RPBE-D3//r2SCAN+rVV10 predicts that HF adsorbed on bare AlN(10-10) (coverage 1.08 per nm², reacted: split into F (on Al) and H (on N), 1 F-H bond opened) (remark: not checked against measurements) has a reactive adsorption energy relative to the gas-phase molecule (negative = exothermic) of -3.33 eV. r2SCAN meta-GGA predicts that a Ga atom (neighbours O at 1.82, 1.84 and 1.86 Å; nearest metal Ga at 2.94 Å; 1.88 Å from the defect) with the most spin in its sphere at an O vacancy (charge +1; the missing O was bonded to 1 In and 1 Ga; nearest metals Ga at 1.9 Å, In at 1.9 Å, Ga at 2.7 Å, Zn at 3.0 Å and Ga at 3.6 Å) in a-In–Ga–Zn–O with cation ratio In:Ga:Zn = 1:4:1 (remark: a learned potential made the glass; this form is never the stable one in HSE06) has an integrated s spin density within the atom's PAW sphere of 0.068 electrons, an α minus β p-electron population in the atom's PAW sphere of 0.093 electrons and an on-site d spin population (PAW sphere) of 0.010 electrons. ωB97M-V//PBE0-D3(BJ) gives the gas-phase reaction SeH(NCO) → Se + HNCO (remark: not checked against measurements; the products need a change of spin) a single-step enthalpy barrier at 298 K of 176.4 kJ mol⁻¹, a single-step Gibbs free energy barrier at 298 K and 1 bar of 176 kJ mol⁻¹, a single-step Gibbs free energy barrier at 500 K and 1 bar of 177 kJ mol⁻¹ and a single-step Gibbs free energy barrier at 700 K and 1 bar of 177 kJ mol⁻¹. RPBE//r2SCAN+rVV10 predicts that the etch step *MoI2 + *I → MoI3(g) (the Mo is an adatom, and takes I from the terrace) on Mo(110) with its terrace covered by 3.6 I per nm² (1.12 nm² supercell) (remark: not checked against measurements; a higher saddle may lie on the way; another form of the site takes a further ligand with no barrier; the open-shell product is less sure) has a maximum energy climb along the path through desorption, from any state to a later one of 4.27 eV.